With RPBE + a Boltzmann size-effect model, we obtain for beta1-trinickel silicide (grain-boundary-free, perfectly rough surfaces (p = 0), orientationally averaged) (remark: not checked against measurements; its bulk resistivity comes from a calculation that missed its lab check) a thin-film resistivity at 295 K (5 nm thick) of 75.6 μΩ cm, a thin-film resistivity at 295 K (10 nm thick) of 60.2 μΩ cm, a thin-film resistivity at 295 K (20 nm thick) of 51.9 μΩ cm and a thin-film resistivity at 295 K (50 nm thick) of 46.7 μΩ cm.
Calculations on CH₂CHCH₂-precovered Mo(110) (2.7 CH₂CHCH₂ per nm²) with adsorbed CH₂OH (slab area 1.12 × 10⁻¹⁴ cm² per cell) with r2SCAN+rVV10//rev-vdW-DF2 (remark: the same calculation in rev-vdW-DF2 missed its lab check on clean surfaces) yield a formation energy (against CH4(g), H2O(g) and H2(g)) of 0.86 eV and a change in adsorption energy from the clean surface (positive if weaker) of 0.39 eV.
With B2GP-PLYP-D3(BJ)//ωB97X-D3(BJ), we obtain for the SiH₃⁻ + Bi(SiH₃) fragmentation channel in DEA to gaseous Bi(SiH₃)₂ (remark: not checked against measurements) a thermochemical threshold energy at 0 K of 0.76 eV.
With r2SCAN+rVV10, we obtain for the reaction P-O + HF → P-F + H-O of one molecule with one P-O bond in P2O5-SiO2 glass with an atomic ratio Si:P of 8:1 (model composition Si₃₂P₄O₇₄) (one typical scissile bond of 1.56 Å, first coordination shell of the attacked P: 4 O, of the leaving O: 1 P and 1 Si subtending 143°) (remark: this method missed its lab check on reaction energies; the glass is a bond-switching model) a reaction energy (from the free gas and the empty glass, negative if favourable) of -0.22 eV.
With PBE0-D3(BJ)//ωB97X-D3(BJ), we obtain for the gas-phase ion-pair formation e⁻ + TiCpCl2 → TiCpCl⁺ + Cl⁻ + e⁻ (remark: not checked against measurements) a thermochemical threshold energy at 0 K of 7.63 eV.
With ωB97X-D3(BJ), we obtain for the first-order saddle point on the gas-phase protolysis pathway from GeH₄ + CH₃OH to GeH₃OCH₃ + H₂ (singlet pathway) a Ge-H distance (breaking bond) of 1.93 Å, a Ge-H Mayer bond order (breaking bond) of 0.49, a H-O distance (breaking bond) of 1.14 Å, a H-O Mayer bond order (breaking bond) of 0.51, a Ge-O distance (forming bond) of 2.01 Å and a Ge-O Mayer bond order (forming bond) of 0.52.
With LAK on r2SCAN geometries, we obtain for a Zn atom (bonded to 4 O; 2.63 Å from the defect) at interstitial H (charge -1; as a hydroxyl; nearest metals In at 2.6 Å, Zn at 2.6 Å, Ga at 2.7 Å, In at 2.7 Å and In at 2.7 Å) in InGaZnO₄ in the amorphous state (remark: such values missed their lab check; a learned potential made the glass; metals trap two of the electrons, and in HSE06 such forms are almost never as stable as charge +1) a quadrupole coupling C_Q of ⁶⁷Zn of -10.3 MHz.
With r2SCAN, we obtain for a Te substitutional on O in monoclinic hafnium oxide (on O bonded to 3 Hf at 2.08 Å on average, magnetization 1 μB per cell at charge +1 and 0 μB per cell at charge 0) (remark: it has rearranged away from the named sites; one charge is never the lowest (negative U); such energies were too low in their lab check) a vertical emission energy if radiative (electron capture at charge +1) of 1.55 eV and a vertical photoionization energy (electron release from charge 0) of 3.48 eV.